1. Sc₃NiRh₂ [#123]: DFT-r2SCAN avg. Bader vol. (Sc) 10.3 Å3, avg. Bader vol. (Ni) 20.2 Å3, avg. Bader vol. (Rh) 23.1 Å3
2. Mg₅Se₄S [#71]: DFT-r2SCAN avg. Bader vol. (Mg) 6.0 Å3, avg. Bader vol. (Se) 34.4 Å3, avg. Bader vol. (S) 31.6 Å3
3. Pr₄CuBr₅ [#12]: r²SCAN+rVV10 avg. Bader vol. (Pr) 23.3 Å3, avg. Bader vol. (Cu) 30.1 Å3, avg. Bader vol. (Br) 37.7 Å3
4. LaMnAuGe2 [I-4m2]: DFT-r2SCAN avg. Bader vol. (La) 22.4 Å3, avg. Bader vol. (Mn) 14.0 Å3, avg. Bader vol. (Au) 23.7 Å3, avg. Bader vol. (Ge) 20.7 Å3
5. Mg₃Pd₆Zn [#11]: DFT-r2SCAN avg. Bader vol. (Mg) 5.4 Å3, avg. Bader vol. (Pd) 20.6 Å3, avg. Bader vol. (Zn) 11.7 Å3
6. Fr₃BeCl₅ [#140]: r²SCAN+rVV10 avg. Bader vol. (Fr) 42.1 Å3, avg. Bader vol. (Be) 1.8 Å3, avg. Bader vol. (Cl) 34.4 Å3
7. Pd₆ZnAl [#123]: DFT-r2SCAN avg. Bader vol. (Pd) 16.3 Å3, avg. Bader vol. (Zn) 11.3 Å3, avg. Bader vol. (Al) 6.9 Å3
8. GdYPBr₂ [#156]: r²SCAN+rVV10 avg. Bader vol. (Gd) 17.7 Å3, avg. Bader vol. (Y) 15.4 Å3, avg. Bader vol. (P) 29.7 Å3, avg. Bader vol. (Br) 36.7 Å3
9. TlMgSbTe3 [P21/m]: r²SCAN+rVV10 avg. Bader vol. (Tl) 32.2 Å3, avg. Bader vol. (Mg) 7.2 Å3, avg. Bader vol. (Sb) 25.9 Å3, avg. Bader vol. (Te) 45.0 Å3
10. K₂CaMgBr₆ [#14]: r²SCAN+rVV10 avg. Bader vol. (K) 21.6 Å3, avg. Bader vol. (Ca) 13.6 Å3, avg. Bader vol. (Mg) 6.0 Å3, avg. Bader vol. (Br) 40.0 Å3
11. RbAgCl2 [Cmcm]: r²SCAN+rVV10 avg. Bader vol. (Rb) 27.4 Å3, avg. Bader vol. (Ag) 23.4 Å3, avg. Bader vol. (Cl) 31.7 Å3
12. SrRuGe₃ [#194]: DFT-r2SCAN avg. Bader vol. (Sr) 17.2 Å3, avg. Bader vol. (Ru) 18.2 Å3, avg. Bader vol. (Ge) 20.5 Å3
13. Mg₄Pd₇Pt [#2]: DFT-r2SCAN avg. Bader vol. (Mg) 5.6 Å3, avg. Bader vol. (Pd) 20.2 Å3, avg. Bader vol. (Pt) 22.0 Å3
14. Y5ScP6 [C2/m]: DFT-r2SCAN avg. Bader vol. (Y) 14.9 Å3, avg. Bader vol. (Sc) 11.2 Å3, avg. Bader vol. (P) 30.3 Å3
15. GaSeF [#58]: r²SCAN+rVV10 avg. Bader vol. (Ga) 12.6 Å3, avg. Bader vol. (Se) 29.1 Å3, avg. Bader vol. (F) 15.6 Å3
16. Ca₂C [#123]: DFT-r2SCAN avg. Bader vol. (Ca) 25.6 Å3, avg. Bader vol. (C) 20.5 Å3